Computed values

Ru (#194), Si randomly substituted for Ru, 6.2 per 100 lattice sites | DFT-PBEsol | density of states at the Fermi level 0.80 states/(eV atom)
Ag (#225), free-standing (111) nanofilm (thickness 4.98 nm), 21 atomic layers | PBEsol on rescaled r²SCAN geometries | density of states at the Fermi level 0.268 states/(eV atom)
AlRh (#221), free-standing (100) nanofilm (thickness 0.74 nm), 5 atomic layers, both faces Al-terminated | DFT-r2SCAN (remark: magnetic here, unlike the bulk, perhaps spuriously; functionals differ widely on its moments) | density of states at the Fermi level 0.586 states/(eV atom)
ScAl3 (#221), random distribution of interstitial carbon, 12.0 per 100 lattice sites | r²SCAN on PBEsol geometries | density of states at the Fermi level 0.33 states/(eV atom)
CoSi (P213), free-standing 0.59 nm diameter [111] nanowire, 20 atoms per repeat, as Co10Si10 | RPBE on rescaled r²SCAN geometries (remark: a lower magnetic state may have been missed) | density of states at the Fermi level 1.12 states/(eV atom)
NiSi (#62), free-standing (001) nanofilm (thickness 0.84 nm), 12 atomic layers, both faces Si-terminated and cut 0.59 Å above the next Ni layer, with 5.9 F atoms/nm² adsorbed in an ordered layer on the top face | DFT-r2SCAN | density of states at the Fermi level (per atom of the conductor) 0.407 states/(eV atom)
Al (#225), free-standing wire, 1.27 nm across and running along [111],, 55 atoms per repeat | RPBE on rescaled r²SCAN geometries | density of states at the Fermi level 0.391 states/(eV atom)
TaAs (#109), free-standing (100) nanofilm (thickness 0.52 nm), 3 atomic layers | PBEsol + non-self-consistent spin-orbit coupling on rescaled r²SCAN geometries | density of states at the Fermi level 0.676 states/(eV atom)
WSi2 (I4/mmm), free-standing 1.03 nm diameter [001] nanowire, 48 atoms per repeat, as W16Si32 | PBEsol + non-self-consistent spin-orbit coupling on rescaled r²SCAN geometries | density of states at the Fermi level 0.538 states/(eV atom)
TaSi2 (#180), randomly located tantalum vacancy defects (V_Ta), 12.2 per 100 lattice sites, or 37% of the Ta sites | LDA on PBEsol geometries | density of states at the Fermi level 0.35 states/(eV atom)
NiSi2 (#225), randomly located silicon vacancy defects (V_Si), 2.9 per 100 lattice sites, or 4% of the Si sites | DFT-PBEsol | density of states at the Fermi level 0.26 states/(eV atom)
Mo (#229), P randomly substituted for Mo, 3.0 per 100 lattice sites | LDA on PBEsol geometries | density of states at the Fermi level 0.59 states/(eV atom)
Al2Ti (Cmmm), randomly placed Ti vacancies, 6.2 per 100 lattice sites, or 19% of the Ti sites | LDA on PBEsol geometries | density of states at the Fermi level 0.52 states/(eV atom)
W (#229), free-standing (111) nanofilm (thickness 1.83 nm), 20 atomic layers | PBEsol + non-self-consistent spin-orbit coupling on rescaled r²SCAN geometries | density of states at the Fermi level 0.433 states/(eV atom)
PdSi (#62), antisite mixing between the sublattices, long-range order parameter 0.75, where 1 is ordered and 0 random | LDA on PBEsol geometries (remark: a cell changed shape, which a film might not allow) | density of states at the Fermi level 0.30 states/(eV atom) | energy above the perfect crystal 0.155 eV/atom
Os (#194), free-standing wire, 0.63 nm across and running along [2-1-10],, 6 atoms per repeat | RPBE on rescaled r²SCAN geometries | density of states at the Fermi level 1.31 states/(eV atom)
AlRu (#221), F randomly substituted for Ru, 2.8 per 100 lattice sites, or 6% of the Ru sites | DFT-PBEsol (remark: many defects may have changed form on relaxing) | density of states at the Fermi level 0.77 states/(eV atom)
Pt (#225), free-standing (111) nanofilm (thickness 0.23 nm), 1 atomic layer | DFT-PBEsol | density of states at the Fermi level 2.03 states/(eV atom)
Ta (#229), free-standing wire, 0.79 nm across and running along [100],, 9 atoms per repeat | PBEsol on rescaled r²SCAN geometries (remark: functionals differ widely on its moments; its moments gain little, and may vanish with more k-points) | density of states at the Fermi level 1.43 states/(eV atom)
Ir (Fm-3m), free-standing 1 nm diameter [100] nanowire, 21 atoms per repeat | DFT-r2SCAN | density of states at the Fermi level 0.737 states/(eV atom)
Ta54Si36C10 with an amorphous structure, melt-quenched | LDA on PBEsol geometries (remark: a learned potential made the glass) | density of states at the Fermi level 0.47 states/(eV atom)
Nb (#229), free-standing (100) nanofilm (thickness 1.83 nm), 11 atomic layers | PBEsol on rescaled r²SCAN geometries | density of states at the Fermi level 1.12 states/(eV atom)
WC (P-6m2), free-standing 1.17 nm thick (11-20) film, 8 atomic layers | DFT-r2SCAN (remark: magnetic here, unlike the bulk, perhaps spuriously; functionals differ widely on its moments) | density of states at the Fermi level 0.215 states/(eV atom)
Mo2N (#141), randomly located nitrogen vacancy defects (V_N), 12.0 per 100 lattice sites, or 36% of the N sites | DFT-PBEsol (remark: the perfect host distorts too; even the perfect host changes shape in PBEsol, so it may not keep this structure; a cell changed shape, which a film might not allow) | density of states at the Fermi level 0.67 states/(eV atom)